We ran PET-OMAD-S (machine-learned potential) on KNa2GaH6 (space group Fm-3m) (remark: doubtful: the cell and its end members may not have kept one structure) and found that its E_mix (ref. K3GaH6 and Na3GaH6, both Fm-3m) is 103.1 meV per atom.